crystal, case, functional, remark, result
reaction Ru(C2H5)Cp(CO)2* → Ru(C2H4)Cp(CO)2* + H* on Ru(10-15) precovered with 8.9 O per nm², A = 1.69 nm², rev-vdW-DF2, "this method missed its lab check on clean surfaces' barriers; the layer rearranges into a higher form than its reference, and a lower one may exist; the layer has a lower arrangement that the search missed; the search may have missed a lower arrangement of the layer; further bonds break past the saddle", "E_TS − E_IS, with the adsorbed reactant as initial state 1.41 eV"
reaction Rh(CH2CHCHCH2)(Cp)* → Rh(cyclo[CCHCHCHCH])(CH2CHCHCH2)* + H* on Rh(100), -, r²SCAN+rVV10//rev-vdW-DF2, "the same calculation in rev-vdW-DF2 missed its lab check; an adsorbate's ring lies on the surface, and has nearly left its metal; it probably has a faster way to split", "E_TS − E_IS, with the adsorbed reactant as initial state 0.42 eV"
"H elimination from AlH(N(CH3)3)* on Al-terminated Ni2Al3(10-11), yielding Al(N(CH3)3)* + H*", -, RPBE//rev-vdW-DF2, -, "E_TS − E_IS, with the adsorbed reactant as initial state 0.35 eV"
reaction Ti(N(CH3)2)2Cl2* → Ti(CH3NCH2)(N(CH3)2)Cl2* + H* on Si-terminated C54-TiSi2(111) precovered with 17.6 Ti per nm², A = 1.36 nm², RPBE//rev-vdW-DF2, the program warned about an electronic state; an adsorbed state may be short-lived; it may split as it lands, "E_TS − E_IS, with the adsorbed reactant as initial state 0.73 eV"
reaction Al(CH3CH(CH2)CH3)2(acac)* → Al(CH3CH(CH2)CH3)2* + acac* on Al-terminated NiAl(100), acac: acetylacetonate, rev-vdW-DF2, "this method missed its lab check; only an estimate, as no saddle converged", "E_TS − E_IS, with the adsorbed reactant as initial state 1.05 eV; E_TS relative to the gas-phase reactant -2.38 eV"
cleavage of AlH(CH3)2* into Al(CH3)2* and H* on the (111) face of Al/Sc-terminated Al3Sc predosed with 2.5 acac per square nanometre, "2.03 nm² cell, acac: acetylacetonate", r²SCAN+rVV10//rev-vdW-DF2, "the same calculation in rev-vdW-DF2 missed its lab check on clean surfaces' barriers; the layer rearranges into a higher form than its reference, and a lower one may exist", "E_TS − E_IS, with the adsorbed reactant as initial state 0.22 eV; E_a of the reverse step, with the products adsorbed apart as the reference 1.04 eV; E_TS relative to the gas-phase reactant -1.04 eV"
the reaction AlH(CH3)2* → AlH(CH3)* + CH3* on Al-terminated RuAl(100) precovered with 1.9 dmbd per nm², "1.61 nm² cell, dmbd: 2,3-dimethylbutadiene", RPBE//rev-vdW-DF2, -, "E_TS − E_IS, with the adsorbed reactant as initial state 0.89 eV; E_TS relative to the gas-phase reactant 0.19 eV"
the reaction Mo(acac)2* → Mo(CH3C(O)CHC(CH2)O)(acac)* + H* on Mo(111), acac: acetylacetonate, rev-vdW-DF2, this method missed its lab check, "E_TS − E_IS, with the adsorbed reactant as initial state 0.75 eV"
CH3CH2I(ads) → CH2CH2I(ads) + H(ads) on Me-amd-precovered (2.5 nm⁻²) Ir(111), "1.61 nm² cell, Me-amd: N,N'-dimethylacetamidinate", optB88-vdW//rev-vdW-DF2, the same calculation in rev-vdW-DF2 missed its lab check on clean surfaces' barriers, "E_TS − E_IS, with the adsorbed reactant as initial state 0.80 eV; E_a of the reverse step, with the products adsorbed apart as the reference 1.00 eV; E_TS relative to the gas-phase reactant 0.00 eV"
surface reaction CHNH2* → CNH2* + H* over θ-CuAl2(101) (Al/Cu termination), -, optB88-vdW//rev-vdW-DF2, the same calculation in rev-vdW-DF2 missed its lab check, "E_TS − E_IS, with the adsorbed reactant as initial state 1.19 eV"
Ta(CH3)(NH2)Cl2* → Ta(CH3)Cl2* + NH2* on the N-terminated ε-TaN(10-11) surface, -, optB88-vdW//rev-vdW-DF2, the same calculation in rev-vdW-DF2 missed its lab check, "E_TS − E_IS, with the adsorbed reactant as initial state 0.74 eV"
"CH3OH* splitting into CH3* and OH* on the (110) facet of D0₂₃-ZrAl3, Al-terminated", -, optB88-vdW//rev-vdW-DF2, "the same calculation in rev-vdW-DF2 missed its lab check; a lower path, on which other bonds change too, may exist", "E_TS − E_IS, with the adsorbed reactant as initial state 1.20 eV; E_TS relative to the gas-phase reactant 0.39 eV"
conversion of adsorbed Hf(NH3)Cl to adsorbed Hf(HCl)(NH2) on the Hf/N-terminated HfN(100) surface, -, RPBE//rev-vdW-DF2, "the path's real top is probably higher; probably too high; only an estimate, as no saddle converged; a reactant or product has no intact minimum", "E_TS − E_IS, with the adsorbed reactant as initial state 1.75 eV"
the reaction SiI2CH3* → CH3* + SiI2* on Si-terminated Mo5Si3(110), -, r²SCAN+rVV10//rev-vdW-DF2, the same calculation in rev-vdW-DF2 missed its lab check, "E_TS − E_IS, with the adsorbed reactant as initial state 1.20 eV"
decomposition of surface-bound cyclo[CH(SiCl2)CHCHCHCH] to surface cyclopentadienyl and surface SiCl2 on Ti5Si3(0001) terminated by both Si and Ti, -, RPBE//rev-vdW-DF2, "the program warned about an electronic state; the saddle has no imaginary mode on a rigid slab; the barrier may be too low, as DFT didn't follow the whole path", "E_TS − E_IS, with the adsorbed reactant as initial state 0.05 eV"
"I loss from cyclo[C(CH2CH3)(SiI2)CHCHCHCH]* to the surface, giving cyclo[C(CH2CH3)(SiI)CHCHCHCH]* + I*, on Co/Si-terminated CoSi2(110)", -, optB88-vdW//rev-vdW-DF2, the same calculation in rev-vdW-DF2 missed its lab check; the top lies below the separated reactants or products, "E_TS − E_IS, with the adsorbed reactant as initial state -0.08 eV"
"dissociation of adsorbed Si3H8 into adsorbed SiH3SiHSiH3 and adsorbed H on Ni-terminated δ-Ni2Si(100), axes ordered b < a < c, at a CH2CHCH2 precoverage of 2.9 nm⁻²", A = 1.05 nm², RPBE//rev-vdW-DF2, "the layer rearranges into a higher form than its reference, and a lower one may exist; an adsorbate has partly split; it may split as it lands", "E_TS − E_IS, with the adsorbed reactant as initial state 0.27 eV"
I transfer from adsorbed MoOI3 to the Mo/Si-terminated tetragonal MoSi2(110) surface to give MoOI2* and I*, -, optB88-vdW//rev-vdW-DF2, the same calculation in rev-vdW-DF2 missed its lab check, "E_TS − E_IS, with the adsorbed reactant as initial state 0.25 eV"
reaction Ir(C2H4)2(Cp)* → Ir(C2H4)(Cp)* + C2H4* on Si-terminated IrSi(011) (axes b < a < c), -, rev-vdW-DF2, this method missed its lab check; the saddle has no imaginary mode on a rigid slab, "E_TS − E_IS, with the adsorbed reactant as initial state 0.81 eV; E_TS relative to the gas-phase reactant -0.99 eV"
elementary step SiH2Cl2* → SiHCl2* + H* on CoSi(100) (Co/Si termination) precovered with 1.9 ethylcyclopentadienyl (EtCp) per nm², A = 1.56 nm², rev-vdW-DF2, this method missed its lab check on clean surfaces' barriers; it may split as it lands, "E_TS − E_IS, with the adsorbed reactant as initial state 0.24 eV"
dissociation of Si3H8* into SiH3SiH2SiH2* and H* on the Si-terminated Mo3Si(110) surface precovered with 8.9 Si atoms/nm², A = 1.35 nm², r²SCAN+rVV10//rev-vdW-DF2, the same calculation in rev-vdW-DF2 missed its lab check on clean surfaces' barriers, "E_TS − E_IS, with the adsorbed reactant as initial state 0.37 eV; E_a of the reverse step, with the products adsorbed apart as the reference 1.47 eV; E_TS relative to the gas-phase reactant -0.17 eV"
reaction Al(dmap)I* → AlI* + dmap* on Al/Cu-terminated η2-CuAl(001) (axes b < c < a), dmap: 1-dimethylamino-2-propoxide, r²SCAN+rVV10//rev-vdW-DF2, the same calculation in rev-vdW-DF2 missed its lab check; DFT didn't follow the whole path, "E_TS − E_IS, with the adsorbed reactant as initial state 1.34 eV"
breakdown of W(CO)3 already adsorbed on tungsten (110) into W(CO)2* and CO*, -, optB88-vdW//rev-vdW-DF2, "the same calculation in rev-vdW-DF2 missed its lab check; only an estimate, as no saddle converged", "E_TS − E_IS, with the adsorbed reactant as initial state 0.49 eV"